Calculated properties

cubic perovskite strontium lithium hydride by BSE on r2SCAN → linear dichroism in Li K-edge XAS 0.000 Mb, E_CBM − E_peak for the first Li K-edge XANES peak (BSE) -0.5 eV
Rb2LiAlF6 (P63mc) by BSE on r2SCAN → linear dichroism in Li K-edge XAS 11.100 Mb, E_CBM − E_peak for the first Li K-edge XANES peak (BSE) 1.3 eV